Computed values

Within PBEsol, SrGa₂In₂ (space group Imm2, #44) (-0.8% biaxial strain parallel to (010)) is found to have a density of states N(E) averaged over approximately EF ± 0.2 eV of 0.315 states/eV per atom.
CuAl₂ (space group P3̄m1, #164) was studied in PBE, where its density of states N(E) averaged over approximately EF ± 0.2 eV equals 0.247 states/eV per atom.